- LaPtAs(11-20) [P-6m2, No. 187], slab thickness = 10.8 Å: PBEsol work function 3.75 eV
- chalcopyrite CdSiAs2, Bi dopant on a Cd site (Bi_Cd), sublattice concentration 1/8: HSE06 (remark: doubtful: it includes the strain energy of another functional's geometry) substitution energy 2.48 eV
- KInGe2O6 [C2/c, No. 15]: r2SCAN+D3(BJ)-ATM calculated band gap 3.31 eV
- Mg2Sc2Ag3Zn [P-4m2, No. 115], neutral Ag-on-Sc antisite defect (Ag_Sc), 32-site supercell: HSE06 density of states within about 0.4 eV of the Fermi level 0.433 states/eV per atom
- CdZn3STe3 [Pmm2], neutral S-on-Te antisite (next to 1 Cd and 3 Zn), 32-atom cell, from the pure elements: PBEsol formation energy -0.62 eV
- Hf3Zr4TiN8 [R-3m, No. 166], Cl dopant on a N site (Cl_N) (next to 3 Hf and 3 Zr), sublattice concentration 1/16: r2SCAN (remark: doubtful) substitution energy 4.97 eV
- β-ZrSi [Cmcm], Co substituting for Si, 1 in 12: HSE06 substitution energy 1.92 eV
- Sb2Se2Te [R3m, No. 160], I dopant on a Te site (I_Te), sublattice concentration 1/7: HSE06+D3(BJ) substitution energy 0.15 eV